Computed values

PBEsol+D3(BJ) run on InGaAl3As5 (100) (Imm2), film 8.1 angstroms in thickness (remark: doubtful: it includes the strain energy of another functional's geometry) finished: surface energy = 1.0 J/m2
PBE+D3(BJ) run on TiS2 (P-3m1), sheet, 5 layers finished: mean NN distance = 2.410 Å, vertical distance between the top and bottom atoms = 25.15 Å, mean layer spacing = 5.568 Å